- palladium (Fm$\bar{3}$m), vacancy-trapped oxygen, O coordinated by 3 Pd, vacancy formation energy included, O from H$_2$O releasing H$_2$: PBEsol on rescaled r2SCAN geometries (remark: not checked against measurements; run without spin, though r2SCAN would give the crystal moments) solution energy E$_{sol}$ excluding zero-point energy 3.84 eV, energy of solution corrected for zero-point vibrations using r2SCAN frequencies 3.62 eV
- extra Mg atom in methyl-doped organosilicate glass (SiCOH) at one CH3 to three Si, q = 0, average of the lowest-energy sites of the cells: DD-PBE0 on r2SCAN geometries (remark: not checked against measurements; the glass is a bond-switching model) formation energy with μ_Mg set to the energy of an isolated Mg atom -0.55 eV